{"formula": "amorphous gallium zinc oxide with an atomic Ga:Zn ratio of 1:1", "case": "O atom (neighbours Ga at 1.82 Å (which has 3 O), Ga at 1.89 Å (4 O), Zn at 1.93 Å (3 O); 2.92 Å from the defect) at an O vacancy (charge +2; the missing O was bonded to 2 Ga and 2 Zn; nearest metals Ga at 2.5 Å, Zn at 2.6 Å, Zn at 3.0 Å, Ga at 3.1 Å and Zn at 3.1 Å), 1 eV broadening applied, energy calibrant: measured ZnO peak", "xc": "r2SCAN with half a core hole", "remark": "such values missed their lab check; a learned potential made the glass", "onset of the O K-edge absorption (where the cross-section reaches 0.25 Mb) [eV]": 532.70, "centroid of the O K-edge absorption (over 528 to 548 eV) [eV]": 539.18, "peak energy of the O K-edge absorption (1st of 2 peaks) [eV]": 534.4, "peak energy of the O K-edge absorption (2nd of 2 peaks) [eV]": 538.9}
{"formula": "beta-Si3N4", "sg": "P63/m", "case": "interstitial Ta, net spin 0 μB at charge -1 and 1 μB at charge -2, in a metastable form at charge -1", "xc": "DFT-HSE06", "remark": "one charge is never the lowest (negative U); a lower electronic state was found; the same atoms are lower as another defect; such energies were too low in their lab check", "vertical emission energy if radiative (electron capture at charge -1) [eV]": 1.25, "vertical photoionization energy (electron release from charge -2) [eV]": 2.36, "vertical emission energy if radiative (hole capture at charge -2) [eV]": 3.40, "vertical photoionization energy (hole release from charge -1) [eV]": 4.52}
{"formula": "interstitial hydrogen near the interface between HfSiO4 and Si(001)", "case": "0.1 Å into the Si from interface 1, the upper (001) face of Si against HfSiO4, bonded to 1 O at charge +1, bonded to 1 Si at charge -1", "xc": "DFT-HSE06", "remark": "one site in one model; a metastable level; its rebonding leaves an atom further out short of a bond; its depth differs with its charge; this method missed its lab check", "transition level above valence band of Si (0/-1) [eV]": 0.15, "transition level below conduction band of Si (0/-1) [eV]": 0.98, "transition level above valence band of amorphous HfSiO4 (0/-1) [eV]": 2.91, "transition level below conduction band of amorphous HfSiO4 (0/-1) [eV]": 2.99}
{"formula": "fluorinated α-Al2O3(1-102), with 8.2 terminal F and 8.2 bridging F per nm²", "case": "recoil ejection of AlF3 from the surface, kick along the outward normal to the group AlF3 as a whole with ligands that it shared with its neighbours, which has 3 Al-O and 4 F-Al bonds to the surface and whose Al lies 1.57 Å below the highest atom, 1.22 nm² cell at 0 K, one trajectory after a recoil of 9.952 eV", "xc": "r2SCAN molecular dynamics", "remark": "may be off, as the trajectory didn't conserve energy well", "magnetic moment within the AlF3's atomic spheres (at 12.6 fs) [μB]": 0.00, "magnetic moment within the AlF3's atomic spheres (at 24.73 fs) [μB]": 0.00, "magnetic moment within the AlF3's atomic spheres (at 42.53 fs) [μB]": 0.00, "magnetic moment within the AlF3's atomic spheres (at 62.77 fs) [μB]": 0.00, "magnetic moment within the AlF3's atomic spheres (at 89.35 fs) [μB]": 0.00, "magnetic moment within the AlF3's atomic spheres (at 121.43 fs) [μB]": 0.00}
{"formula": "tetragonal zirconium orthosilicate", "sg": "#141", "case": "P–N defect pair (P_Si–N_O), charge -1, spin 1/2, about C1 symmetry, nucleus: O with 1 Si at 1.61 Å and 2 Zr at 2.19 to 2.20 Å, 2.2 Å from the atom with the most spin", "xc": "r2SCAN on HSE06 geometries", "remark": "this charge is never the stable one; the sign means little, as η is near 1", "quadrupole coupling eQVzz/h of ¹⁷O [MHz]": -2.53}
{"formula": "reaction HI* → H* + I* on Si-terminated Mo3Si(110) precovered with 6.7 I per nm²", "case": "simulation cell of 1.35 nm² in the surface plane", "xc": "r2SCAN+rVV10//rev-vdW-DF2", "remark": "the same calculation in rev-vdW-DF2 missed its lab check on clean surfaces' barriers; any barrier to entering the layer is left out", "energy of the transition state relative to the gas-phase reactant [eV]": 0.22}
{"formula": "initially bare Ge(100), with buckled dimers (p(2×2)), then modified (added O: 0.8 per nm²)", "case": "recoil ejection of O from the surface, kick along the outward normal to the O atom, which has 2 O-Ge bonds to the surface and is outermost, 1.28 nm² cell at 0 K, one trajectory after a recoil of 7.036 eV", "xc": "r2SCAN molecular dynamics", "rise of the O (at 5.98 fs) [Å]": 0.54, "rise of the O (at 12.84 fs) [Å]": 1.07, "rise of the O (at 20.2 fs) [Å]": 1.50, "rise of the O (at 32.3 fs) [Å]": 2.03, "rise of the O (at 47.17 fs) [Å]": 2.55, "rise of the O (at 64.37 fs) [Å]": 3.06}
{"formula": "In-Ga-Zn oxide (amorphous, 5:1:6 metal atomic ratio)", "case": "O atom (neighbours Zn at 1.94 Å (which has 3 O), Zn at 1.98 Å (4 O), Zn at 1.98 Å (4 O), In at 2.16 Å (5 O); 3.17 Å from the defect) at an O vacancy (charge +2; the missing O was bonded to 1 In and 2 Zn; nearest metals In at 2.2 Å, Zn at 2.7 Å, Zn at 2.8 Å, Zn at 2.8 Å and Zn at 3.0 Å)", "xc": "r2SCAN ΔSCF", "remark": "not checked against measurements; a learned potential made the glass; includes a lasting rearrangement of the glass; without the cell's charged background, about 0.2 eV higher per unit of positive charge", "core-level O 1s binding-energy shift (relative to its element's mean in the defect-free film) [eV]": 0.51}
{"formula": "thermal ALD of Ir on Ir(100) using Ir(EtCp)(COD) and O3", "case": "doses: 10 Pa for 2 s then 100 Pa for 10 s, with 5 s purges, cod: 1,5-cyclooctadiene", "xc": "a mean-field microkinetic model on rev-vdW-DF2 (worse than guessing on published processes)", "remark": "this model missed its lab check; the model has no sink for the precursor's carbon, so any that stays limits growth; etching; that may be false, as this functional puts deposition too far uphill; the outcome rests on a by-product's vapour pressure, which is very unsure; etching may be this functional's error", "net Ir growth per cycle (400 °C) [atoms/nm²]": -5.4}
{"formula": "GaN(0001), with three F for every four top Ga atoms, after replacing 3.8 N per nm² by 3 F each", "case": "reaction N(surface) + 3 HF(g) → 3 F(surface) + NH3(g), lateral cell area of 1.05 nm²", "xc": "HSE06//r2SCAN+rVV10", "remark": "not checked against measurements; a rebuilt layer, which a real surface needn't reach; the polar slab has an unscreened field", "mean reaction energy (from zero up to this coverage) [eV]": -2.23, "mean reaction energy (from 2.9 per nm² up to this coverage) [eV]": -1.83}
{"formula": "luzonite-type Ga0.75Al0.25As", "case": "Co interstitial (Co_i), ordered phase of the alloy", "xc": "DFT-r2SCAN", "remark": "a lower state may be missing", "unpaired electrons (charge +1)": 2, "unpaired electrons (charge 0)": 1, "unpaired electrons (charge -1)": 0.0, "local moment on the Co atom (charge +1, in its PAW sphere) [μB]": 1.82, "local moment on the Co atom (charge 0, in its PAW sphere) [μB]": 1.19}
{"formula": "(001) slab in vacuum with 6 cation layers cleaved from bulk α-PbO2-type GeO2 (space group Pbcn)", "case": "2×1 slab with H2O adsorbed on both sides, 2 per 46 Å² on each, indexed to a 4.3 × 5.3 × 4.8 Å cell", "xc": "r2SCAN+rVV10", "remark": "not checked against measurements", "mean bond length of O bound to 2 cations (at the surface) [Å]": 1.81, "mean Bader charge of O bound to 2 cations (at the surface) [e]": -1.24, "mean bond length of O bound to 3 cations (at the surface) [Å]": 1.93, "mean Bader charge of O bound to 3 cations (at the surface) [e]": -1.28, "mean bond length of OH bound to 1 cation (at the surface) [Å]": 1.83, "mean Bader charge of OH bound to 1 cation (at the surface) [e]": -0.62}
{"formula": "a 4-atom Bi cluster on bare rutile TiO2(110)", "case": "lowest form found, unreacted with the surface", "xc": "rev-vdW-DF2", "remark": "the same calculation in r2SCAN+rVV10 missed its lab check; depends on the slab's thickness", "binding energy per atom against isolated adatoms (positive if bound) [eV]": 1.35, "energy to detach one atom as an isolated adatom [eV]": 1.62, "binding energy per atom against free atoms (positive if bound) [eV]": 2.46, "energy to split into adsorbed clusters of 2 and 2 atoms [eV]": 2.06}
{"formula": "bixbyite scandia", "case": "H–H defect pair (H_i–H_i), charge 0, C1 symmetry, local vibrational mode: the 3rd highest of 4, mainly a rattling of the whole H2 molecule", "xc": "DFT-r2SCAN", "remark": "the structure may be metastable in r2SCAN", "share of the mode's kinetic energy (on one of the defect's two H)": 0.54, "share of the mode's kinetic energy (on the other of the defect's two H)": 0.40, "angle of the motion from a ⟨110⟩ direction (for one of the defect's two H) [degrees]": 24}
{"formula": "polar orthorhombic (Pca21) Hf0.5Zr0.5O2 with Sr on 3.12% of the cation sites and compensating vacancies on 1.56% of the O sites", "case": "(001) film at -2% biaxial strain, one quasi-random Zr16Hf15SrO63 cell, uniform polarization reversal with the polar and spacer layers swapping roles", "xc": "DFT (LDA)", "remark": "the same calculation in r2SCAN+rVV10 missed its lab check; real films switch at far lower fields", "intrinsic coercive field from the path's steepest slope (forward) [MV/cm]": 10.4, "intrinsic coercive field from the path's steepest slope (backward) [MV/cm]": 9.0}
{"formula": "HfZrO4", "sg": "Pc", "case": "Sr on Hf's site next to Sr on Hf's site, an ordered alloy, in its lowest form at each charge", "xc": "DD-r2SCAN", "remark": "not checked against measurements", "lowest principal value of the elastic dipole (positive if it expands the crystal) (charge -2, Fermi level at the valence band top) [eV]": 30.7, "middle principal value of the elastic dipole (positive if it expands the crystal) (charge -2, Fermi level at the valence band top) [eV]": 40.6, "highest principal value of the elastic dipole (positive if it expands the crystal) (charge -2, Fermi level at the valence band top) [eV]": 44.3}
{"formula": "wurtzite AlN", "sg": "P63mc", "case": "C on N's site next to Si on Al's site, charge +1, spin 1/2, about Cs symmetry, nucleus: N with 4 Al at 1.87 to 1.93 Å, 3.07 Å from the atom with the most spin", "xc": "DD-PBE0 on HSE06 geometries", "isotropic ¹⁴N hyperfine coupling a [MHz]": 6.61, "axial ¹⁴N hyperfine coupling b (A∥ = a + 2b) [MHz]": 3.62, "quadrupole coupling eQVzz/h of ¹⁴N [MHz]": 0.52, "net spin on the atom (in its Voronoi cell) [electrons]": 0.066}
{"formula": "layer of N adatoms on Ru(10-11)", "case": "θ_N = 4.5 atoms/nm²", "xc": "BEEF-vdW on rescaled rev-vdW-DF2 geometries", "remark": "the same calculation in rev-vdW-DF2 missed its lab check on pure metals", "mean adsorption energy per N atom (N taken from gaseous NH3 minus 3/2 H2, negative if exothermic) [eV]": 0.07}
{"formula": "gaseous NbCl4(OtBu)⁺", "case": "doublet, cation of: (tert-butoxo)tetrachloroniobium", "xc": "ωB97X-D3(BJ)", "remark": "the ion is at best metastable", "zero-point energy [eV]": 3.588}
{"formula": "monoclinic hafnia", "case": "Cu–Al defect pair (Cu_i–Al_Hf), charge -1, spin 1/2, about C1 symmetry, nucleus: Cu with 2 O at 1.92 to 1.95 Å, 1 Al at 2.53 Å and 3 Hf at 2.60 to 2.84 Å, part of the defect and with the most spin", "xc": "r2SCAN on HSE06 geometries", "remark": "transition-metal guests' couplings missed their lab check; this charge is never the stable one", "isotropic ⁶³Cu hyperfine coupling a [MHz]": 1902, "axial ⁶³Cu hyperfine coupling b (A∥ = a + 2b) [MHz]": 52.0}
{"formula": "amorphous indium zinc oxide with an atomic In:Zn ratio of 1:5", "case": "O atom (bonded to 4 Zn; 3.23 Å from the defect) at an O vacancy holding one H (charge -1; as H on metal; the missing O was bonded to 1 In and 3 Zn; nearest metals Zn at 1.9 Å, Zn at 2.0 Å, Zn at 2.1 Å, In at 2.6 Å and Zn at 3.1 Å)", "xc": "LAK on r2SCAN geometries", "remark": "such values missed their lab check; a learned potential made the glass; metals trap two of the electrons, and in HSE06 such forms are almost never as stable as charge +1", "quadrupole coupling C_Q of ¹⁷O [MHz]": 2.86}
{"formula": "Mg substitution for Cu at the (112)[1-10] symmetric tilt GB in CuAl2 (θ phase)", "case": "most stable site, solute coverage of 1 atom per 0.83 nm²", "xc": "DFT-r2SCAN", "shortest Mg-Cu distance from the solute [Å]": 2.49, "shortest Mg-Al distance from the solute [Å]": 2.62, "Voronoi volume of the Mg solute [Å³]": 15.8}
{"formula": "amorphous Ga-Zn oxide (Ga:Zn = 1:5)", "case": "Zn atom (with a share of the trapped electrons; neighbours O at 1.96, 1.97 and 2.04 Å; nearest metal Zn at 2.51 Å; 1.63 Å from the defect) at an O vacancy (charge 0; the missing O was bonded to 1 Ga and 3 Zn; nearest metals Zn at 1.5 Å, Zn at 1.6 Å, Zn at 1.6 Å, Ga at 2.6 Å and Zn at 3.2 Å)", "xc": "LAK ΔSCF on r2SCAN geometries", "remark": "not checked against measurements; a learned potential made the glass", "core-level Zn 2p binding-energy shift (relative to its element's mean in the defect-free film) [eV]": -0.33}
{"formula": "gallium(III) arsenide", "case": "vacancy–Si defect pair (V_As–Si_As), charge 0, C1 symmetry, local vibrational mode: the highest of 3", "xc": "DFT-r2SCAN", "harmonic wavenumber [cm-1]": 411, "harmonic wavenumber (64-site cell, one k-point) [cm-1]": 411, "harmonic wavenumber (³⁰Si in place of ²⁸Si at the defect's Si) [cm-1]": 400}
{"formula": "a single Co adatom on Cu(100) with Co in a quarter of its top layer", "xc": "DFT-PBEsol", "remark": "the same calculation in r2SCAN+rVV10 missed its lab check on metal adatoms; a lower site may have been missed; the added element's arrangement is assumed", "adsorption energy from the free atom (negative if bound) [eV]": -4.362}
{"formula": "α-In2Se3-type Al2SeTe2 monolayer ordered Te-Al-Se-Al-Te upward", "case": "transition state of coherent polarization reversal at fixed lattice", "xc": "r2SCAN+rVV10", "remark": "not checked against measurements", "Al-Se distance (Al with 4 neighbors) [Å]": 2.32, "shortest Al-Te distance (Al with 4 neighbors) [Å]": 2.64, "longest Al-Te distance (Al with 4 neighbors) [Å]": 2.66}
{"formula": "O vacancy with 2 La substituting for 2 adjacent Hf near the monoclinic HfO2(001)/amorphous SiO2 interface", "case": "distance to interface 1 = 0.2 Å, in m-HfO2", "xc": "DFT-HSE06", "remark": "one site in one model; a metastable level; this method missed its lab check", "transition level above valence band of monoclinic HfO2 (-1/-2) [eV]": 3.35}
{"formula": "InAs (F-43m) with Zr on 3.12% of the In sites (5.6×10²⁰ cm⁻³)", "case": "periodic array of neutral dopants, at the undoped r2SCAN+rVV10 lattice, site symmetry 222, no spin-orbit coupling", "xc": "TASK on r2SCAN geometries", "remark": "the same calculation in HSE06 missed its lab check; another form is close in energy, and other methods may prefer it; dopant states pin the Fermi level, so the carrier count is an estimate", "rise of the absorption edge (undoped host with as many electrons in rigid bands) [eV]": 0.509, "optical effective mass (undoped host with as many electrons in rigid bands) [m_e]": 0.105, "unscreened plasma energy (undoped host with as many electrons in rigid bands) [eV]": 0.605}
{"formula": "hydroxylated (-111) surface of monoclinic ZrO2, bearing 4.5 bridging OH groups per square nanometre", "case": "reaction O-H* + Ta(NtBu)(NEt2)3 → O-Ta(NtBu)(NEt2)2* + HNEt2 (first ligand exchange), 1.33 nm² slab cell", "xc": "rev-vdW-DF2//r2SCAN+rVV10", "remark": "not checked against measurements", "adsorption energy before reaction (negative if bound) [eV]": -1.03, "reaction energy (from the separated reactants to the separated products) [eV]": -1.85, "reaction energy (from the separated reactants to the separated products, at the best site found) [eV]": -2.18, "reaction energy (from the separated reactants to the adsorbed products, before desorption) [eV]": -2.13, "desorption energy of the gaseous product [eV]": 0.28}
{"formula": "In-Ga-Zn oxide (amorphous, 2:1:3 metal atomic ratio)", "case": "Zn atom (neighbours O at 1.88, 2.00 and 2.08 Å; H at 1.62 Å; nearest metal In at 2.82 Å; 1.62 Å from the defect) at interstitial H (charge -1; as H on metal; nearest metals Zn at 1.6 Å, In at 1.9 Å, Zn at 2.4 Å, Zn at 2.5 Å and Ga at 2.9 Å)", "xc": "DFT-r2SCAN", "remark": "such values missed their lab check; a learned potential made the glass; usually not the lowest form at this charge", "quadrupole coupling C_Q of ⁶⁷Zn [MHz]": -27.7, "field-gradient asymmetry η": 0.20}
{"formula": "one Na atom adsorbed on bare NiSi(010) (Pnma, b < a and b < c)", "xc": "r2SCAN+rVV10", "remark": "this method missed its lab check on barriers; the thin slab distorts; the surface is metastable, as it has a lower form", "hopping diffusion barrier in the easiest direction [eV]": 0.213}
{"formula": "beta-Ga2O3", "sg": "C2/m", "case": "C on O's site next to a vacancy of O, on the O site with 3 Ga neighbours at a mean 1.91 Å and the O site with 4 Ga neighbours at a mean 2.01 Å, net spin 1 μB at charge -1 and 0 μB at charge -2, in a metastable form at charge -2", "xc": "HISS", "remark": "one charge is never the lowest (negative U); such values missed their lab check", "vertical photoionization energy (electron release from charge -2) [eV]": 1.96}